{"compound": "CaIr2O6", "space_group": "P-31m", "method": "r2SCAN", "shear elastic modulus [GPa]": 47.9, "Young's modulus E [GPa]": 126, "Poisson's coefficient ν": 0.31, "calculated density [g/cc]": 7.46, "bulk modulus B [GPa]": 96.8, "A^U": 0.76}
{"compound": "Hf4InSnC2", "space_group": "P-6m2", "method": "r2SCAN", "shear elastic modulus [GPa]": 99.8, "Young's modulus E [GPa]": 243, "Poisson's coefficient ν": 0.22, "calculated density [g/cc]": 11.6, "bulk modulus B [GPa]": 144, "A^U": 0.01}
{"compound": "Pd2IrO6", "space_group": "Pnnm", "method": "r2SCAN", "shear elastic modulus [GPa]": 91.6, "Young's modulus E [GPa]": 239, "Poisson's coefficient ν": 0.31, "calculated density [g/cc]": 8.71, "bulk modulus B [GPa]": 204, "A^U": 1.4}
{"compound": "Ca3Au4Zn7", "space_group": "C2/m", "method": "r2SCAN", "shear elastic modulus [GPa]": 26.9, "Young's modulus E [GPa]": 72.2, "Poisson's coefficient ν": 0.34, "calculated density [g/cc]": 8.56, "bulk modulus B [GPa]": 76.8, "A^U": 0.53}
{"compound": "Hf3MnAl3Ge2", "space_group": "P-62m", "method": "r2SCAN", "shear elastic modulus [GPa]": 86.5, "Young's modulus E [GPa]": 213, "Poisson's coefficient ν": 0.23, "calculated density [g/cc]": 9.05, "bulk modulus B [GPa]": 130, "A^U": 0.34}
{"compound": "LaMnAl11O19", "space_group": "P6_3mc", "method": "r²SCAN+U", "shear elastic modulus [GPa]": 113, "Young's modulus E [GPa]": 286, "Poisson's coefficient ν": 0.27, "calculated density [g/cc]": 4.37, "bulk modulus B [GPa]": 203, "A^U": 0.09}
{"compound": "TiSe2 (titanium diselenide)", "space_group": "Fd-3m", "experiment": "TiSe2 (hexagonal, P-3m1): density = 5.26 g/cm³", "method": "r2SCAN", "shear elastic modulus [GPa]": 27.2, "Young's modulus E [GPa]": 68.4, "Poisson's coefficient ν": 0.25, "calculated density [g/cc]": 5.05, "bulk modulus B [GPa]": 46.5, "A^U": 0.29}
{"compound": "SrCaPt", "space_group": "Pnma", "method": "r2SCAN", "shear elastic modulus [GPa]": 19.2, "Young's modulus E [GPa]": 50.4, "Poisson's coefficient ν": 0.31, "calculated density [g/cc]": 6.30, "bulk modulus B [GPa]": 44.8, "A^U": 0.37}